DFT results

With r2SCAN + one-dimensional multiphonon theory with HSE06 coupling, we obtain for Co_Al in rhombohedral lanthanum aluminum oxide (total magnetic moment 0 μB for q = 0 and 1 μB for q = -1, metastable configuration at q = -1) (remark: a lower electronic state was found; other routes probably dominate; such values missed their lab check badly, and real capture can be far faster) a hole-capture cross section of the -1 charge state at 300 K, direct multiphonon process of 4.9e-22 cm².

Calculations on the Ga_Si–In_Si complex in Si (elemental silicon) (total magnetization (μB): 0 for q = 0, 1 for q = -1) with HSE06 + one-dimensional multiphonon theory (remark: from an extrapolated curve; such values missed their lab check badly, and real capture can be far faster) yield a direct multiphonon electron capture cross-section at 300 K, charge state 0 of 1.4e-16 cm², a direct multiphonon electron capture cross-section at 150 K, charge state 0 of 6.1e-17 cm², a direct multiphonon electron capture cross-section at 450 K, charge state 0 of 1.7e-16 cm², an electron capture coefficient C_n at 300 K by direct multiphonon capture, initial charge state 0 of 2.8e-09 cm³/s and an E_a of the electron capture cross section around 300 K, defect initially in charge state 0 of 0.02 eV.

With DD-r2SCAN + one-dimensional multiphonon theory with HSE06 coupling, we obtain for Oᵢ in MgO (magnesia) (total magnetization (μB): 1 for q = +1, 0 for q = 0) (remark: from an extrapolated curve; other routes probably dominate; such values missed their lab check badly, and real capture can be far faster) a hole-capture cross section of the 0 charge state at 300 K, direct multiphonon process of 5.5e-17 cm².

Calculations on S_O in HfZrO₄ (hafnium zirconate) (Pc) (O site, CN = 2 Hf + 1 Zr, ⟨d⟩ = 2.11 Å, M = 0 μB (q = +2) and 1 μB (q = +1), metastable geometry for q = +1) with r2SCAN + one-dimensional multiphonon theory with HSE06 coupling (remark: one charge is never the lowest (negative U); the carrier changes its orbital on the way; one vibration describes it poorly; from an extrapolated curve; other routes probably dominate; such values missed their lab check badly, and real capture can be far faster) yield a direct multiphonon electron capture cross-section at 300 K, charge state +2 of 9.1e-15 cm².

With HISS + one-dimensional multiphonon theory with HSE06 coupling, we obtain for the P_Si–Oᵢ complex in beta-trisilicon tetranitride (P6₃/m) (total magnetic moment 1 μB for q = -2 and 0 μB for q = -3, metastable configuration at q = -2) (remark: it has rearranged away from the named sites; one charge is never the lowest (negative U); the repulsion is overstated; such values missed their lab check badly, and real capture can be far faster) a direct multiphonon electron capture cross-section at 300 K, charge state -2 of 2e-22 cm².

Calculations on the N_O–N_O complex in m-hafnium dioxide (O sites: CN = 4 to Hf, d_avg = 2.20 Å, and CN = 4 to Hf, d_avg = 2.20 Å, M = 1 μB (q = -1), 0 μB (q = -2), metastable at q = -2) with HSE06 + one-dimensional multiphonon theory (remark: one charge is never the lowest (negative U); the pair isn't bound at some charges; the host also self-traps holes; from an extrapolated curve; other routes probably dominate; depends on where the coupling is taken; such values missed their lab check badly, and real capture can be far faster) yield a hole-capture cross section of the -2 charge state at 300 K, direct multiphonon process of 1.2e-19 cm², a hole-capture cross section of the -2 charge state at 150 K, direct multiphonon process of 7.6e-20 cm², a hole-capture cross section of the -2 charge state at 450 K, direct multiphonon process of 2.5e-19 cm², a hole trapping coefficient at 300 K via direct multiphonon emission, trap charge state -2 prior to capture of 7.7e-13 cm³/s and an activation energy of the hole capture cross section near 300 K for charge state -2 of 0.04 eV.

With HSE06 + one-dimensional multiphonon theory, we obtain for the N_O–V_Ga complex in β-gallia (C2/m) (Ga site with 4 O neighbours at a mean 1.84 Å and O site with 3 Ga neighbours at a mean 1.87 Å, magnetic moment 0 μ_B at q = +2 and 1 μ_B at q = +1) (remark: one charge is never the lowest (negative U); the same atoms are lower as another defect; it has rearranged away from the named sites; such values missed their lab check badly, and real capture can be far faster) a direct multiphonon electron capture cross-section at 300 K, charge state +2 of 2.1e-14 cm², a direct multiphonon electron capture cross-section at 150 K, charge state +2 of 4.8e-14 cm², a direct multiphonon electron capture cross-section at 450 K, charge state +2 of 1.2e-14 cm², an electron capture coefficient C_n at 300 K by direct multiphonon capture, initial charge state +2 of 4.8e-07 cm³/s and an E_a of the electron capture cross section around 300 K, defect initially in charge state +2 of -0.03 eV.

Calculations on As_O in monoclinic zirconium oxide (P2₁/c) (oxygen site having 4 zirconium neighbours, mean distance 2.21 Å, excess of spin-up over spin-down worth 0 μB at charge +3 and 1 μB at charge +2, charge +2 relaxed to a metastable form) with HISS + one-dimensional multiphonon theory with HSE06 coupling (remark: it has rearranged away from the named sites; one charge is never the lowest (negative U); from an extrapolated curve; near or past the s-wave limit, so it only shows fast capture; such values missed their lab check badly, and real capture can be far faster) yield a direct multiphonon electron capture cross-section at 300 K, charge state +3 of 8e-13 cm².

With HISS + one-dimensional multiphonon theory with HSE06 coupling, we obtain for the C_N–V_Al complex in AlN (aluminium nitride) (total magnetization (μB): 1 for q = -1, 0 for q = -2) (remark: one charge is never the lowest (negative U); from an extrapolated curve; other routes probably dominate; such values missed their lab check badly, and real capture can be far faster) a hole-capture cross section of the -2 charge state at 300 K, direct multiphonon process of 1.9e-22 cm².

Calculations on the B_Ga–Ca_Ga complex in GaN (gallium(III) nitride) (total magnetization (μB): 1 for q = 0, 0 for q = -1) with DD-r2SCAN + one-dimensional multiphonon theory with HSE06 coupling (remark: such values missed their lab check badly, and real capture can be far faster) yield a direct multiphonon electron capture cross-section at 300 K, charge state 0 of 2.1e-23 cm².

Calculations on Co on Si's site in 3C-SiC (F-43m) (net spin 0 μB at charge +1 and 1 μB at charge 0) with DD-r2SCAN + one-dimensional multiphonon theory with HSE06 coupling (remark: a lower electronic state was found; such values missed their lab check badly, and real capture can be far faster) yield a hole-capture cross section of the 0 charge state at 300 K, direct multiphonon process of 2.1e-17 cm².

With HSE06 + one-dimensional multiphonon theory, we obtain for Na on Zn's site next to a vacancy of O in wurtzite ZnO (P63mc) (net spin 0 μB at charge +1 and 1 μB at charge 0) (remark: one charge is never the lowest (negative U); such values missed their lab check badly, and real capture can be far faster) a hole-capture cross section of the 0 charge state at 300 K, direct multiphonon process of 1.3e-19 cm², a hole-capture cross section of the 0 charge state at 150 K, direct multiphonon process of 5.5e-21 cm², a hole-capture cross section of the 0 charge state at 450 K, direct multiphonon process of 9e-19 cm², a hole trapping coefficient at 300 K via direct multiphonon emission, trap charge state 0 prior to capture of 1.2e-12 cm³/s and an activation energy of the hole capture cross section near 300 K for charge state 0 of 0.13 eV.

With HSE06 + one-dimensional multiphonon theory, we obtain for In on Sn's site in rutile SnO2 (P42/mnm) (net spin 2 μB at charge +1 and 1 μB at charge 0) (remark: from an extrapolated curve; other routes probably dominate; such values missed their lab check badly, and real capture can be far faster) a direct multiphonon electron capture cross-section at 300 K, charge state +1 of 1.1e-22 cm², a direct multiphonon electron capture cross-section at 150 K, charge state +1 of 1.1e-23 cm², a direct multiphonon electron capture cross-section at 450 K, charge state +1 of 6.1e-22 cm², an electron capture coefficient C_n at 300 K by direct multiphonon capture, initial charge state +1 of 2.7e-15 cm³/s and an E_a of the electron capture cross section around 300 K, defect initially in charge state +1 of 0.11 eV.

Calculations on Al_Ti in rutile (titania) (total magnetization (μB): 1 for q = 0, 0 for q = -1) with HISS + one-dimensional multiphonon theory with HSE06 coupling (remark: depends on the cell's size; other routes probably dominate; such values missed their lab check badly, and real capture can be far faster) yield a direct multiphonon electron capture cross-section at 300 K, charge state 0 of 1.3e-24 cm².

Calculations on V_S in zinc-blende ZnS (F4̄3m) (total magnetization (μB): 1 for q = -1, 0 for q = -2) with r2SCAN + one-dimensional multiphonon theory with HSE06 coupling (remark: other routes probably dominate; such values missed their lab check badly, and real capture can be far faster) yield a direct multiphonon electron capture cross-section at 300 K, charge state -1 of 6.9e-21 cm².

With HSE06 + one-dimensional multiphonon theory, we obtain for Ag_Al in alpha-aluminium oxide (total magnetization (μB): 2 for q = 0, 1 for q = -1) (remark: the carrier changes its orbital on the way; other routes probably dominate; depends on where the coupling is taken; such values missed their lab check badly, and real capture can be far faster) a hole-capture cross section of the -1 charge state at 300 K, direct multiphonon process of 1e-22 cm², a hole-capture cross section of the -1 charge state at 150 K, direct multiphonon process of 6.2e-23 cm², a hole-capture cross section of the -1 charge state at 450 K, direct multiphonon process of 3.2e-22 cm², a hole trapping coefficient at 300 K via direct multiphonon emission, trap charge state -1 prior to capture of 8.2e-16 cm³/s and an activation energy of the hole capture cross section near 300 K for charge state -1 of 0.05 eV.

With r2SCAN + one-dimensional multiphonon theory with HSE06 coupling, we obtain for the N_As–V_As complex in GaAs (gallium(III) arsenide) (total magnetization (μB): 0 for q = +1, 1 for q = 0) (remark: one charge is never the lowest (negative U); the carrier changes its orbital on the way; such values missed their lab check badly, and real capture can be far faster) a hole-capture cross section of the 0 charge state at 300 K, direct multiphonon process of 1.2e-14 cm².

Calculations on the Li_Zn–N_O complex in monoclinic InGaZnO₄ (indium gallium zinc oxide) (P2/m) (ordered-cation cell, O site, neighbours 2 Ga + 2 Zn, d_avg = 2.03 Å, M = 1 μB (q = +3), M = 2 μB (q = +2), metastable at q = +3) with DD-r2SCAN + one-dimensional multiphonon theory with HSE06 coupling (remark: it has rearranged away from the named sites; one charge is never the lowest (negative U); the repulsion is overstated; such values missed their lab check badly, and real capture can be far faster) yield a hole-capture cross section of the +2 charge state at 300 K, direct multiphonon process of 1.9e-24 cm².

With HISS + one-dimensional multiphonon theory with HSE06 coupling, we obtain for Bi_In in InP (indium(III) phosphide) (total magnetization (μB): 1 for q = +1, 0 for q = 0) (remark: other routes probably dominate; such values missed their lab check badly, and real capture can be far faster) a direct multiphonon electron capture cross-section at 300 K, charge state +1 of 5.2e-19 cm².

Calculations on the F_O–Hf_Si complex in α-quartz silicon dioxide (total magnetic moment 0 μB for q = +1 and 1 μB for q = 0, metastable configuration at q = +1) with r2SCAN + one-dimensional multiphonon theory with HSE06 coupling (remark: it has rearranged away from the named sites; one charge is never the lowest (negative U); the carrier changes its orbital on the way; one vibration describes it poorly; such values missed their lab check badly, and real capture can be far faster) yield a hole-capture cross section of the 0 charge state at 300 K, direct multiphonon process of 5.5e-18 cm².

With HSE06 + one-dimensional multiphonon theory, we obtain for N_B in cubic boron nitride (total magnetic moment 1 μB for q = -1 and 0 μB for q = -2, metastable configuration at q = -2) (remark: depends on where the coupling is taken; such values missed their lab check badly, and real capture can be far faster) a direct multiphonon electron capture cross-section at 300 K, charge state -1 of 1.2e-19 cm², a direct multiphonon electron capture cross-section at 150 K, charge state -1 of 1.8e-20 cm², a direct multiphonon electron capture cross-section at 450 K, charge state -1 of 3e-19 cm², an electron capture coefficient C_n at 300 K by direct multiphonon capture, initial charge state -1 of 2.2e-12 cm³/s and an E_a of the electron capture cross section around 300 K, defect initially in charge state -1 of 0.06 eV.

Calculations on vanadium substituting for titanium in tetragonal strontium titanium oxide (I4/mcm) (total magnetization (μB): 0 for q = +1, 1 for q = 0) with HSE06 + one-dimensional multiphonon theory (remark: the carrier changes its orbital on the way; depends on the cell's size; may include a distortion of the host itself; from an extrapolated curve; such values missed their lab check badly, and real capture can be far faster) yield a direct multiphonon electron capture cross-section at 300 K, charge state +1 of 2.6e-14 cm², a direct multiphonon electron capture cross-section at 150 K, charge state +1 of 3.9e-14 cm², a direct multiphonon electron capture cross-section at 450 K, charge state +1 of 2e-14 cm², an electron capture coefficient C_n at 300 K by direct multiphonon capture, initial charge state +1 of 3e-07 cm³/s and an E_a of the electron capture cross section around 300 K, defect initially in charge state +1 of -0.02 eV.

With HSE06 + one-dimensional multiphonon theory, we obtain for V_Sc in C-type scandium(III) oxide (Sc site type: 6 × O at mean 2.12 Å, spin polarization 1 μB at q = 0 and 0 μB at q = -1) (remark: one charge is never the lowest (negative U); from an extrapolated curve; near or past the s-wave limit, so it only shows fast capture; such values missed their lab check badly, and real capture can be far faster) a hole-capture cross section of the -1 charge state at 300 K, direct multiphonon process of 2.1e-14 cm², a hole-capture cross section of the -1 charge state at 150 K, direct multiphonon process of 3.3e-14 cm², a hole-capture cross section of the -1 charge state at 450 K, direct multiphonon process of 1.8e-14 cm², a hole trapping coefficient at 300 K via direct multiphonon emission, trap charge state -1 prior to capture of 9.4e-08 cm³/s and an activation energy of the hole capture cross section near 300 K for charge state -1 of -0.01 eV.